DFT results

Within PBEsol + Landauer transport, Mn_Si at the Σ9 (221)[1-10] STGB in fluorite-type CoSi2 (areal solute density 2.36 atoms/nm²) (remark: the same calculation in r2SCAN missed its lab check on pure metals' clean boundaries; what a magnetic solute adds depends strongly on the functional; may not be converged) is found to have a change in specific resistance relative to the clean grain boundary of 0.84 fΩ m², a resistance-area product of 2.74 fΩ m², an average reflection probability R of 69.2 % and a Landauer–Büttiker conductance per unit area of 0.2527 ×10¹⁵ S/m². Within r²SCAN ΔSCF on r²SCAN+rVV10 geometries, a surface O atom (bonded to 2 H and Al; donating an H bond to O; 0.1 Å below the adsorbate-free surface's top heavy atom) beside intact adsorbed aniline on hydroxylated α-Al2O3(0001), with 5.1 terminal OH and 5.1 bridging OH per nm² (coverage 0.73 per nm²) (remark: at best metastable, as a reacted form is lower; a bond of the surface opens) is found to have an O 1s BE (vs. E_vac of the adsorbate-free surface, one-point calibration to experiment) of 539.40 eV, an E_B(O 1s) − E_B(substrate O 1s) of 2.88 eV, an O 1s XPS shift due to initial-state effects, measured from the substrate's own peak of 1.82 eV and a final-state component of the O 1s CLS (referenced to the substrate line) of 1.06 eV. Within DD-PBE0 on HSE06 geometries, the complex formed by S incorporated on the O sublattice and a vacancy on the Zn sublattice in wurtzite zinc oxide [#186] (charge -1, spin 1/2, about Cs symmetry, nucleus: Zn with 3 O at 1.94 to 1.96 Å and 1 S at 2.31 Å, 2.31 Å from the atom with the most spin) (remark: this charge is never the stable one; the isotropic part lacks core polarization) is found to have a ⁶⁷Zn isotropic hyperfine interaction A_iso of -6.41 MHz and an axial hyperfine parameter b(⁶⁷Zn) (where A∥ = a + 2b) of 2.33 MHz. a free-standing (110) film of 8 cation layers cut from monoclinic (P21/c) HfO2 (with 3 HCl taken up on each face per 38 Å² cell) was studied in one-shot HSE06 on r²SCAN+rVV10 orbitals and geometries (remark: this method missed its lab check; sensitive to the arrangement of H; the k-mesh can miss a band edge), where its ionization energy from the bulk VBM averaged over both surfaces equals 9.55 eV. An ordered alloy with manganese at a site fraction x = 1/8 on the indium sublattice of indium phosphide [#216] (cell formula In7MnP8, SG F-43m, charge 0, tensile axis [111], other σ_ij = 0) was studied in DFT (r2SCAN), where its length of the most stretched Mn–P bond at 0% tensile strain equals 2.430 Å, its length of the most stretched Mn–P bond at 1% tensile strain equals 2.442 Å, its length of the most stretched Mn–P bond at 2.5% tensile strain equals 2.459 Å, its length of the most stretched Mn–P bond at 5% tensile strain equals 2.492 Å, its length of the most stretched Mn–P bond at 7.5% tensile strain equals 2.533 Å and its length of the most stretched Mn–P bond at 10% tensile strain equals 2.587 Å. Within r²SCAN with HSE06 band edges, Re incorporated on the Zr sublattice in ordered Hf0.5Zr0.5O2 [#65] (optimal growth conditions for doping, Re at 0 eV and Zr at -6.31 eV on a chemical-potential scale where the pure elements are 0) (remark: the host itself is unstable; the chemical potentials are unsure; not checked against measurements) is found to have an E_f(q = +3, E_F = E_VBM) of -5.68 eV, an E_f(q = +2, E_F = E_VBM) of -3.98 eV, an E_f(q = +1, E_F = E_VBM) of -1.80 eV, an E_f(q = 0, E_F = E_VBM) of 0.68 eV, an E_f(q = -1, E_F = E_VBM) of 4.86 eV and an E_f(q = -2, E_F = E_VBM) of 9.49 eV. An In atom (bonded to 6 O; 3.65 Å from the defect) at interstitial H (charge +1; as a hydroxyl; nearest metals Ga at 2.4 Å, Ga at 2.4 Å, Ga at 3.0 Å, Ga at 3.1 Å and In at 3.4 Å) in amorphous In-Ga-O with In:Ga = 1:2 was studied in HSE06 on r²SCAN geometries (remark: such values missed their lab check, which had only other elements; a learned potential made the glass; the sign means little, as η is near 1), where its C_Q (e²qQ/h) of ¹¹⁵In equals 238 MHz. Within DFT (r2SCAN), an O atom (bonded to 1 In, 2 Ga and 1 Zn; 3.22 Å from the defect) at interstitial H (charge +1; as a hydroxyl; nearest metals Ga at 2.4 Å, In at 2.7 Å, Ga at 3.0 Å, Zn at 3.1 Å and Ga at 3.4 Å) in amorphous In-Ga-Zn oxide (In:Ga:Zn = 1:4:1) (remark: such values missed their lab check; a learned potential made the glass) is found to have a ¹⁷O quadrupolar coupling constant C_Q of -1.64 MHz and a η_Q of 0.33.